amorphous gallium-zinc oxide (1:5 Ga:Zn), Zn atom (bonded to 3 O; to 4 O without the defect; 1.92 Å from the defect) at an O vacancy (charge 0; the missing O was bonded to 4 Zn; nearest metals Zn at 1.4 Å, Zn at 1.9 Å, Zn at 1.9 Å, Ga at 3.3 Å and Zn at 3.5 Å); LAK on r2SCAN geometries (remark: such values missed their lab check; a learned potential made the glass); ⁶⁷Zn quadrupole coupling C_Q (eQV_zz/h) 9.7 MHz
a-In–Ga–Zn–O with cation ratio In:Ga:Zn = 1:3:6, Zn atom (bonded to 4 O at 2.01 to 2.05 Å), defect-free, quenched sample 2; r2SCAN with semicore states (remark: such values missed their lab check; a learned potential made the glass; the sign means little, as η is near 1); ⁶⁷Zn quadrupole coupling C_Q (eQV_zz/h) -16.7 MHz
amorphous InGaZnO4 (cooled at 3 K/ps), Zn atom (bonded to 5 O; 2.61 Å from the defect) at interstitial H (charge -1; as a hydroxyl; nearest metals Zn at 2.5 Å, Zn at 2.6 Å, Ga at 2.7 Å, Zn at 2.8 Å and Ga at 3.2 Å); LAK on r2SCAN geometries (remark: such values missed their lab check; a learned potential made the glass; metals trap two of the electrons, and in HSE06 such forms are almost never as stable as charge +1; includes a lasting rearrangement of the glass; the sign means little, as η is near 1); ⁶⁷Zn quadrupole coupling C_Q (eQV_zz/h) 20.2 MHz
a-In–Ga–Zn–O with cation ratio In:Ga:Zn = 4:2:3, Zn atom (bonded to 4 O at 1.95 to 2.06 Å), defect-free, quenched sample 5; LAK on r2SCAN geometries (remark: such values missed their lab check; a learned potential made the glass); ⁶⁷Zn quadrupole coupling C_Q (eQV_zz/h) -11.7 MHz
amorphous In-Zn oxide (In:Zn = 1:1), Zn atom (bonded to 4 O at 1.92 to 2.03 Å) (the lower in coupling of 2 such), defect-free, quenched sample 3; HSE06 on r2SCAN geometries (remark: such values missed their lab check; a learned potential made the glass); ⁶⁷Zn quadrupole coupling C_Q (eQV_zz/h) -12.6 MHz
amorphous gallium-zinc oxide (2:1 Ga:Zn), Zn atom (bonded to 5 O; 2.85 Å from the defect) at interstitial H (charge +1; as a hydroxyl; nearest metals Ga at 2.4 Å, Ga at 2.5 Å, Zn at 2.8 Å, Zn at 2.9 Å and Zn at 3.3 Å); LAK on r2SCAN geometries (remark: such values missed their lab check; a learned potential made the glass; includes a lasting rearrangement of the glass); ⁶⁷Zn quadrupole coupling C_Q (eQV_zz/h) 18.4 MHz
a-In–Ga–Zn–O with cation ratio In:Ga:Zn = 1:1:4, Zn atom (bonded to 4 O at 1.95 to 1.99 Å) (the higher in coupling of 2 such), defect-free, quenched sample 1; DFT-r2SCAN (remark: such values missed their lab check; a learned potential made the glass); ⁶⁷Zn quadrupole coupling C_Q (eQV_zz/h) 2.8 MHz; quadrupole asymmetry parameter η 0.41
a-In–Ga–Zn–O with cation ratio In:Ga:Zn = 1:3:2, Zn atom (bonded to 4 O; 3.16 Å from the defect) at interstitial H (charge -1; as a hydroxyl; nearest metals Zn at 2.4 Å, In at 2.7 Å, In at 2.8 Å, Ga at 2.8 Å and Ga at 3.0 Å); LAK on r2SCAN geometries (remark: such values missed their lab check; a learned potential made the glass; it may ionize in a larger cell; metals trap two of the electrons, and in HSE06 such forms are almost never as stable as charge +1; the sign means little, as η is near 1); ⁶⁷Zn quadrupole coupling C_Q (eQV_zz/h) 20.8 MHz
a-In–Ga–Zn–O with cation ratio In:Ga:Zn = 1:1:2, Zn atom (bonded to 4 O; 3.88 Å from the defect) at an O vacancy holding one H (charge +1; as H on metal; the missing O was bonded to 3 In and 1 Zn; nearest metals Zn at 1.9 Å, In at 2.2 Å, In at 2.3 Å, In at 2.7 Å and Zn at 3.6 Å); HSE06 on r2SCAN geometries (remark: such values missed their lab check; a learned potential made the glass; includes a lasting rearrangement of the glass); ⁶⁷Zn quadrupole coupling C_Q (eQV_zz/h) 21.6 MHz
a-In–Ga–Zn–O with cation ratio In:Ga:Zn = 2:1:2, Zn atom (bonded to 5 O; 2.63 Å from the defect) at interstitial H (charge -1; as a hydroxyl; nearest metals Zn at 2.5 Å, In at 2.6 Å, Ga at 2.6 Å, Zn at 2.6 Å and Zn at 2.7 Å); DFT-r2SCAN (remark: such values missed their lab check; a learned potential made the glass; it may ionize in a larger cell; metals trap two of the electrons, and in HSE06 such forms are almost never as stable as charge +1; the sign means little, as η is near 1); ⁶⁷Zn quadrupole coupling C_Q (eQV_zz/h) 18.0 MHz; quadrupole asymmetry parameter η 0.95
amorphous In-Ga-Zn oxide (In:Ga:Zn = 3:1:1), Zn atom (bonded to 4 O at 1.88 to 2.02 Å), defect-free, quenched sample 3; r2SCAN with semicore states (remark: such values missed their lab check; a learned potential made the glass); ⁶⁷Zn quadrupole coupling C_Q (eQV_zz/h) 20.4 MHz
a-In–Ga–Zn–O with cation ratio In:Ga:Zn = 3:1:2, Zn atom (bonded to 4 O at 1.87 to 2.05 Å), defect-free, quenched sample 6; LAK on r2SCAN geometries (remark: such values missed their lab check; a learned potential made the glass); ⁶⁷Zn quadrupole coupling C_Q (eQV_zz/h) -25.8 MHz
a-In–Ga–Zn–O with cation ratio In:Ga:Zn = 5:1:3, Zn atom (bonded to 5 O; to 4 O without the defect; 2.86 Å from the defect) at interstitial H (charge -1; as a hydroxyl; nearest metals Zn at 2.7 Å, In at 2.8 Å, In at 2.8 Å, In at 2.8 Å and Zn at 2.9 Å); HSE06 on r2SCAN geometries (remark: such values missed their lab check; a learned potential made the glass; it may ionize in a larger cell; metals trap two of the electrons, and in HSE06 such forms are almost never as stable as charge +1; includes a lasting rearrangement of the glass); ⁶⁷Zn quadrupole coupling C_Q (eQV_zz/h) -12.1 MHz
amorphous In-Zn oxide (In:Zn = 1:3), Zn atom (bonded to 4 O at 1.96 to 2.10 Å) (the higher in coupling of 2 such), defect-free, quenched sample 4; DFT-r2SCAN (remark: such values missed their lab check; a learned potential made the glass; the sign means little, as η is near 1); ⁶⁷Zn quadrupole coupling C_Q (eQV_zz/h) 18.1 MHz; quadrupole asymmetry parameter η 0.97
amorphous In-Ga-Zn oxide (In:Ga:Zn = 2:2:1), Zn atom (bonded to 4 O at 1.88 to 2.06 Å), defect-free, quenched sample 7; HSE06 on r2SCAN geometries (remark: such values missed their lab check; a learned potential made the glass); ⁶⁷Zn quadrupole coupling C_Q (eQV_zz/h) 24.4 MHz
a-In–Ga–Zn–O with cation ratio In:Ga:Zn = 5:1:6, Zn atom (bonded to 5 O; 3.85 Å from the defect) at interstitial H (charge -1; as H on metal; nearest metals Zn at 1.6 Å, Zn at 1.7 Å, In at 2.7 Å, In at 3.4 Å and Ga at 3.6 Å); DFT-r2SCAN (remark: such values missed their lab check; a learned potential made the glass; usually not the lowest form at this charge; includes a lasting rearrangement of the glass); ⁶⁷Zn quadrupole coupling C_Q (eQV_zz/h) 32.1 MHz; quadrupole asymmetry parameter η 0.54
amorphous indium-zinc oxide (2:1 In:Zn), Zn atom (bonded to 4 O at 1.91 to 2.12 Å), defect-free, quenched sample 1; r2SCAN with semicore states (remark: such values missed their lab check; a learned potential made the glass); ⁶⁷Zn quadrupole coupling C_Q (eQV_zz/h) 21.4 MHz
a-In–Ga–Zn–O with cation ratio In:Ga:Zn = 3:2:1, Zn atom (bonded to 4 O at 1.91 to 2.12 Å), defect-free, quenched sample 1; r2SCAN with semicore states (remark: such values missed their lab check; a learned potential made the glass); ⁶⁷Zn quadrupole coupling C_Q (eQV_zz/h) 17.5 MHz
amorphous gallium-zinc oxide (1:1 Ga:Zn), Zn atom (with a share of the trapped electrons; neighbours O at 1.98, 1.98 and 2.29 Å; nearest metal Zn at 2.51 Å; 2.93 Å from the defect) at interstitial H (charge -1; as a hydroxyl; nearest metals Ga at 2.3 Å, Zn at 2.5 Å, Zn at 2.8 Å, Zn at 2.9 Å and Zn at 3.0 Å); HSE06 on r2SCAN geometries (remark: such values missed their lab check; a learned potential made the glass; metals trap two of the electrons, and in HSE06 such forms are almost never as stable as charge +1; includes a lasting rearrangement of the glass); ⁶⁷Zn quadrupole coupling C_Q (eQV_zz/h) 24.9 MHz; quadrupole asymmetry parameter η 0.62
amorphous indium-zinc oxide (1:5 In:Zn), Zn atom (bonded to 4 O; 3.83 Å from the defect) at an O vacancy (charge 0; the missing O was bonded to 4 Zn; nearest metals Zn at 1.4 Å, Zn at 1.7 Å, Zn at 2.1 Å, Zn at 2.5 Å and Zn at 3.6 Å); HSE06 on r2SCAN geometries (remark: such values missed their lab check; a learned potential made the glass; the sign means little, as η is near 1); ⁶⁷Zn quadrupole coupling C_Q (eQV_zz/h) 20.9 MHz
amorphous gallium-zinc oxide (5:1 Ga:Zn), Zn atom (bonded to 5 O; to 4 O without the defect; 3.48 Å from the defect) at interstitial H (charge -1; as a hydroxyl; nearest metals Ga at 2.5 Å, Ga at 2.6 Å, Ga at 2.6 Å, Ga at 2.7 Å and Ga at 2.8 Å); HSE06 on r2SCAN geometries (remark: such values missed their lab check; a learned potential made the glass; metals trap two of the electrons, and in HSE06 such forms are almost never as stable as charge +1); ⁶⁷Zn quadrupole coupling C_Q (eQV_zz/h) 15.2 MHz